Simulation summary

KLa3Pd2Te3 (P-3m1) by r²SCAN+rVV10 -> γ (most stable face and termination) 0.52 J m-2
ruthenium iridium silicide (Ru4IrSi5) (R-3m, rhombohedral) by r2SCAN meta-GGA -> calculated E_gap 0.0 eV
rubidium tin phosphide (Rb2SnP2) (Ibam, orthorhombic), (010) face by r2SCAN meta-GGA -> E_vac − E_VBM 2.8 eV
Al6Au3CuPd6Ni2 (Amm2, orthorhombic), (001) face by r2SCAN meta-GGA -> DFT-r2SCAN adsorption energy of atomic hydrogen -0.04 eV, DFT-r2SCAN adsorption energy of atomic oxygen 1.53 eV, r2SCAN-calculated ΔΔE_ads(H − O) -1.57 eV
NiMgLiK3As2S2 (P2221, orthorhombic) by r2SCAN meta-GGA -> V/N 25 A^3/atom
AlSrSiN3 (Cc, monoclinic) by r2SCAN meta-GGA -> formation energy -1.5 eV per atom
Al2Re2GeSi (P4mm, tetragonal), H interstitial (H(i)) by r2SCAN meta-GGA (remark: in a cell of 24 atoms, may include the filling of a band) -> H binding energy (one added atom) -1.40 eV
silver iridium oxide (Ag8Ir8O27) (Pm, monoclinic), neutral O vacancy (V(O)), O-rich regime by r2SCAN meta-GGA -> formation enthalpy 0.6 eV
lead magnesium zirconium oxide (PbMg2ZrO6) (R-3, rhombohedral) by r2SCAN meta-GGA (remark: with spin-orbit coupling) -> energy above the lowest-energy combination of other phases 52 meV per atom
SrZrRu3Sn2 intermetallic (P4/nmm, tetragonal) by r²SCAN+rVV10 -> magnetic moment 0.0 μB per atom
barium tantalum molybdenum arsenide (BaTa18Mo16As4) (P4/mmm, tetragonal) by r²SCAN+rVV10 -> V/N 18 A^3/atom
cesium strontium tungsten oxide (Cs2Sr2W3O12) (P213, cubic), spin-unpolarized by r2SCAN meta-GGA -> formation energy -2.6 eV per atom
HfCo15Ga16 intermetallic (Fm-3m, cubic), (111) face by r2SCAN meta-GGA -> surface formation energy 1.8 J m-2
PrAsS (Pnma, orthorhombic) by r²SCAN+rVV10 -> formation energy -1.8 eV per atom
TlNaRbCsF6 (F-43m, cubic) by r2SCAN meta-GGA -> V/N 18 A^3/atom
Mg11InSe4S8 (P1) by r²SCANh -> formation energy -1.5 eV per atom